Computed values

Pt (platinum) (space group Fm-3m, No. 225), Cl(i), most stable site, Cl next to 4 Pt, Cl taken from Cl2 gas by RPBE on rescaled r2SCAN geometries (remark: not checked against measurements; run without spin, though r2SCAN would give the crystal moments; the small cell strains the interstitial, raising its energy) -> solution energy without ZPE correction 5.32 eV, solution energy with zero-point vibrational energy (ZPVE) evaluated at the r2SCAN level 5.38 eV
Sn silicate Si-O scission by F⁻(aq) (cluster model Si(OH)3-OSn(OH)3), 3 further explicit waters, etchant at 1 mol/L, associative path by r2SCAN-D4/SMD//B3LYP-D4 (remark: this method missed its lab check; the change with temperature is unreliable; the metal has fewer neighbors than in many solids, so may react far more easily than its film; the metal may hold too few waters; forms with a further bridge, which can be much lower, were left out) -> log10 of the Eyring rate constant per bond (s⁻¹) at 80 °C and 1 M etchant 4.8
two-atom system of uncharged H and Os in free space, lowest electronic state found, relative to the separate atoms by scalar-relativistic LDA (remark: not checked against measurements) -> E_int at R = 0.07 Å 8261.0 eV, E_int at R = 0.1 Å 4703.6 eV, E_int at R = 0.125 Å 3218.9 eV, E_int at R = 0.15 Å 2303.4 eV, E_int at R = 0.2 Å 1279.6 eV, E_int at R = 0.25 Å 777.3 eV
bare Ir(111) surface, surface Ir atom (bonded to 9 Ir, and to Cl and Hf of the adsorbate; 0.1 Å above the adsorbate-free surface's top heavy atom) beside the adsorbed product of the step HfCl4 → HfCl3* + Cl*, coverage 0.98 per nm² by PBEsol ΔSCF on r2SCAN+rVV10 geometries (remark: its lab check passed, but had no case like this; the product may have lower forms) -> Ir 4f7/2 core-level binding energy (CLBE, Fermi-level reference, aligned to one measured peak) 60.48 eV, Ir 4f7/2 CLS relative to the substrate component -0.33 eV
gaseous (tert-butylimido)tris(diethylamido)tantalum (Ta(NtBu)(NEt2)3), C atom (bonded to 3 H and C; C-C 1.52 Å; one of 6 alike), isolated molecule by r2SCAN+rVV10 -> internuclear distance of the carbon-hydrogen bond 1.09 Å
dehydrated amorphous SiO2 with strained, exposed Si sites and 1.4 free OH/nm², C atom (bonded to 3 H and C; one of 3 alike) of intact adsorbed tBuCOOH, coverage 0.69 per nm² by r2SCAN+rVV10 (remark: one small patch, and a learned potential made the glass; the surface is metastable, as it has a lower form; at best metastable, as a reacted form is lower) -> internuclear distance of the carbon-hydrogen bond 1.09 Å, internuclear distance of the carbon-carbon bond 1.53 Å, vertical offset Δz from the highest non-H atom of the pre-adsorption surface 2.7 Å
two-atom system of uncharged Na and Kr in free space, lowest electronic state found, relative to the separate atoms by scalar-relativistic PBE0 (remark: not checked against measurements) -> E_int at R = 0.2 Å 7612.1 eV, E_int at R = 0.25 Å 4792.4 eV, E_int at R = 0.3 Å 3143.0 eV, E_int at R = 0.35 Å 2138.5 eV, E_int at R = 0.4 Å 1509.6 eV, E_int at R = 0.45 Å 1103.5 eV
beta-trisilicon tetranitride (space group P63/m, No. 176), Fe(Si), net spin 5 μB at charge -1 and 4 μB at charge -2 by DD-r2SCAN (remark: such barriers missed their lab check, and real ones can be far lower) -> electron capture barrier Eb (classical, CCD, initial charge state q = -1) 1.76 eV, Marcus barrier height for electron trapping at the defect with charge -1 1.51 eV
reactant complex of the gas-phase reaction MoO2Br2 + Si(OH)2(OSiH3)2 → MoO2(OSi(OH)(OSiH3)2)Br + HBr, singlet; second reactant: a molecular model of a geminal silanol; surface modeled: silica by ωB97X-D3(BJ) -> Mo–Br distance (bond broken in the reaction) 2.44 Å, Mayer bond order (MBO) of the Mo–Br bond cleaved during the reaction 0.96, H–O distance (bond broken in the reaction) 0.97 Å, Mayer bond order (MBO) of the H–O bond cleaved during the reaction 0.90, Mo–O distance (bond formed in the reaction) 2.44 Å, Mayer bond order of the Mo–O bond formed in the reaction 0.22
InGaZnO4 quenched into the amorphous state at 3 K ps⁻¹, O atom (bonded to 2 Ga and 2 Zn; to 2 Ga and 1 Zn without the defect; 2.63 Å from the defect) at interstitial H (charge -1; as H on metal; nearest metals Zn at 1.5 Å, Ga at 2.5 Å, Ga at 2.7 Å, In at 2.9 Å and Ga at 3.0 Å) by LAK on r2SCAN geometries (remark: such values missed their lab check; a learned potential made the glass; usually not the lowest form at this charge; includes a lasting rearrangement of the glass) -> C_Q(¹⁷O) 2.48 MHz
otherwise clean Ge(001)-2×1, reaction GeH3* → GeH2* + H* (decomposition of an adsorbed fragment; the group's H moves to a surface Ge atom that is bonded to its site, and its Ge atom bonds to a surface Ge atom that is bonded to its site) at neighbouring atoms of two dimers in one row (Ge-GeH3 and Ge-H), 2.56 nm² cell by r2SCAN+rVV10 (remark: a state with two lone dangling bonds may have a lower, spin-polarized form) -> zero-point vibrational contribution to the energy of reaction -0.01 eV
stack of amorphous SiO2 between TaN(001) electrodes with 4.0 extra O atoms/nm², interface 1 by LAK (remark: one small model of the interface; the same calculation in HSE06 failed its lab check) -> barrier for electron emission from the metal Fermi level to the oxide conduction band edge 2.73 eV
diamond cubic Si (space group Fd-3m), interstitial Ir, net spin 1 μB at charge 0 and 0 μB at charge -1 by r2SCAN + one-dimensional multiphonon theory with HSE06 coupling (remark: the carrier changes its orbital on the way; such values missed their lab check badly, and real capture can be far faster) -> direct nonradiative multiphonon electron capture cross section at T = 300 K, initial charge state 0 2.9e-16 cm²
P in place of one N atom in the top plane of the TiN(100) surface, P relaxes off the site by RPBE on rescaled rev-vdW-DF2 geometries (remark: the same calculation in rev-vdW-DF2 missed its lab check on pure metals) -> substitution energy (P taken from gaseous PH3 minus 3/2 H2, N returned to gaseous NH3 minus 3/2 H2) -0.39 eV, segregation energy relative to the equivalent site 4.3 Å below the surface (negative if this site is favored) -3.51 eV
bare GaAs(110), surface Ga atom (bonded to 3 As, and to N of the adsorbate; 0.1 Å below the adsorbate-free surface's top heavy atom; one of 2 alike) beside the adsorbed product of the step Hf(NMe2)4 → Hf(NMe2)3* + NMe2*, coverage 0.74 per nm² by PBEsol ΔSCF on r2SCAN+rVV10 geometries (remark: its lab check passed, but had no case like this; its calibration, in a metal, may not carry over; the product may have lower forms) -> gallium 2p3/2 ionisation energy referred to the adsorbate-free surface's vacuum level after calibration against a single measured line 1121.44 eV
decomposition of surface-bound WO2Cl to surface-bound WO2 and chlorine adatom on W(110) by r2SCAN+rVV10//rev-vdW-DF2 (remark: this method puts whole depositions too far uphill) -> reaction energy at infinite separation of the adsorbed species -0.53 eV
the gas-phase reaction La(nPr)3 → LaH(nPr)2 + propene by r2SCAN-D4//PBE0-D3(BJ) (remark: not checked against measurements; the saddle lies below the separated products) -> ΔH‡ (298 K), one step 74.1 kJ mol⁻¹
gaseous Fe(CO)3, name: tricarbonyliron by ωB97M-V//ωB97X-D3(BJ) (remark: a ground state's spin is unsure) -> Fe 3d weight in the excess-electron MO of the relaxed anion 44 %, C 2p weight in the excess-electron MO of the relaxed anion 31 %, O 2p weight in the excess-electron MO of the relaxed anion 18 %, excess-electron orbital weight outside the occupied free-atom shells (relaxed anion) 4 %, root-mean-square radius of the excess electron's orbital at the optimized anion geometry 1.7 Å
bare Mo(110) versus β-Si3N4(0001) with 6.0 OH and 6.0 NH per nm², initial uptake of MoO2Cl2 after the inhibitor bis(dimethylamino)dimethylsilane (100 Pa; a layer with a one-molecule gap in each cell wherever it stays), precursor at 10 Pa by transition-state theory on r2SCAN+rVV10 (no better than guessing on published processes) (remark: this method missed its lab check on sticking probabilities; first steps on ideal surfaces, not a film's selectivity; the slab has a lower form; this approach missed its lab check on selectivity; uptake on Mo(110) is rough) -> log10 of the uptake rate on Mo(110) over that on hydroxylated Si3N4 at 250 °C 4.8, log10 of the uptake rate on Mo(110) over that on hydroxylated Si3N4 at 400 °C 4.7, log10 of the uptake rate on Mo(110) over that on hydroxylated Si3N4 at 550 °C 4.5
Ir(111) under a methylated silica monolayer that faces it with 2 metal-bound oxygens and 2 hydroxyl groups per Si8O12 cell, a model of a low-k dielectric by RPBE+D4 (remark: not checked against measurements; an idealized interface; its dispersion energy is unsure) -> energy gained as the hydroxylated monolayer bonds to the metal and releases H2 (positive if favorable) 0.441 J/m²
monoclinic hafnium(IV) oxide (space group P21/c, No. 14), Ti(Hf)-H(i) associate, charge 0, spin 1/2, about C1 symmetry, nucleus: Hf with 7 O at 2.06 to 2.25 Å, 3.32 Å from the atom with the most spin by HSE06 -> Voronoi spin population of the atom 0.003 electrons, integrated d spin density inside the atomic PAW sphere 0.002 electrons
bare Co(0001), surface Co atom (bonded to 9 Co, and to O of the adsorbate; 0.1 Å above the adsorbate-free surface's top heavy atom; one of 2 alike) beside intact adsorbed acetylacetone (enol), coverage 1.19 per nm² by RPBE ΔSCF on r2SCAN+rVV10 geometries (remark: its lab check passed, but had no case like this; its calibration, in a metal, may not carry over; about the mean of a spin-split line) -> Co 2p3/2 core-level binding energy (CLBE, Fermi-level reference, aligned to one measured peak) 778.09 eV
Al2O3 on indium-terminated (001) InP, O atom (bonded to 1 Al at 1.76 Å and 1 In at 2.14 Å with an angle of 103°; 0.2 Å into the amorphous Al2O3 from the interface) in a stack by HSE06 ΔSCF (remark: atoms' shifts narrowly missed their lab check; one small model of the interface) -> O 1s BE shift (reference: mean peak position inside the amorphous Al2O3 film) -1.35 eV
InAl7N8 (space group Cm, No. 8), Na(In), an ordered alloy by DD-RSH-CAM (remark: this charge state isn't settled) -> nearest-neighbor Na-N distance (charge state -2) 2.14 Å, displacement of Na from the lattice site in charge state -2 0.01 Å
the reaction Al(Me-amd)(CH3)2* → Al(CH3)2* + Me-amd* on Cu(111), Me-amd: N,N'-dimethylacetamidinate by harmonic transition-state theory on RPBE//rev-vdW-DF2 (remark: the reactant is unbound in this method, so this means little) -> log10 of the forward rate constant in s⁻¹ at 200 °C 10.6, log10 of the forward rate constant in s⁻¹ at 300 °C 11.2, log10 of the forward rate constant in s⁻¹ at 400 °C 11.7
aqueous-phase Si–H hydrolysis of Si(OH)3-H by H2O, 3 further explicit waters, in pure water, associative path by ωB97M-V/SMD//B3LYP-D4 (remark: this method missed its lab check) -> ΔG‡(25 °C, largest rise from reactants or any earlier minimum) 105.9 kJ mol⁻¹, per-bond log10 TST rate (rate in s⁻¹) in water alone at T = 25 °C -5.8
wurtzite GaN, (0001) film at -1% biaxial strain, uniform polarization reversal through the layered hexagonal structure by r²SCAN (remark: the same calculation in r2SCAN+rVV10 missed its lab check; real films switch at far lower fields) -> ideal coercive field from the steepest point of the switching energy profile, forward 50.1 MV/cm, intrinsic coercive field from the maximum slope of the switching path, backward 50.1 MV/cm
Pt(001)/wz-AlN(0001)/Pt(001) heterostructure under short-circuit conditions, 8 cation planes thick, fcc Pt strained to fit the film, abrupt single-domain model by PBEsol on r2SCAN+rVV10 geometries (remark: the same calculation in r2SCAN+rVV10 missed its lab check; includes any change in the interface's bonding) -> ΔΦB for electrons (P away from electrode − P toward electrode) -0.14 eV
cyclo[C(CH2CH3)CHCH(O)CHCHCH]* → cyclo[C(CHCH3)CHCH(O)CHCHCH]* + H* on Mo(111) by r2SCAN+rVV10//rev-vdW-DF2 (remark: not checked against measurements) -> reaction energy at infinite separation of the adsorbed species -0.46 eV
aqueous conversion of [MoO2(C2H2O3)(OH)(H2O)]⁻ (distorted octahedral, singlet, ligand bound by 1 alcohol O and 1 carboxyl O) to [MoO2(C2H2O3)(OH)]⁻ (square pyramidal, singlet, ligand bound by 1 alcohol O and 1 carboxyl O), balanced by liquid water; ligand, in any protonation state: glycolate by LC-ωPBE-D3(BJ)/SMD//B3LYP-D4 with no outer waters (remark: not checked against measurements) -> standard Gibbs free energy change at 25 °C -10.6 kJ mol⁻¹
gaseous RhClBr⁺, triplet, cation of: bromochlororhodium by B2GP-PLYP-D3(BJ)//ωB97X-D3(BJ) (remark: a ground state's spin is unsure; spin-contaminated) -> E_elec(S = 2) − E_elec(S = 1) 0.05 eV
NH3 + Si(OH)3(NHSiH3) → SiH3(NH2) + Si(OH)3(NH2) (in water), undissociated molecules at 1 mol/L in pure water, no explicit solvent by LC-ωPBE-D3(BJ)/SMD//B3LYP-D4 (remark: checked against only a few measurements) -> Gibbs free energy of reaction at 25 °C 7.6 kJ mol⁻¹